Simulation summary

hybrid DFT (HSE06) run on germanium-I, S-vacancy complex (S_Ge–V_Ge), at the measured lattice, charge +1, spin 1/2, about Cs symmetry, nucleus: S with 3 Ge at 2.41 Å, part of the defect, 3.95 Å from the atom with the most spin (remark: probably depends on the cell's size; sensitive to the k-mesh; the isotropic part lacks core polarization) finished: isotropic ³³S hyperfine constant = -0.96 MHz, ³³S axial hyperfine coupling constant b (where A∥ = a + 2b) = 0.13 MHz
hybrid DFT (HSE06) run on monoclinic HfO2 [P21/c], Mg on Hf's site next to S on O's site, charge +1, spin 1/2, on the O site with 3 Hf at a mean 2.08 Å, about C1 symmetry, nucleus: S with 1 O at 1.61 Å, 1 Mg at 2.43 Å and 2 Hf at 2.70 to 2.95 Å, part of the defect and with the most spin (remark: this charge is never the stable one; the isotropic part lacks core polarization) finished: isotropic ³³S hyperfine constant = 91.3 MHz, ³³S axial hyperfine coupling constant b (where A∥ = a + 2b) = 67.2 MHz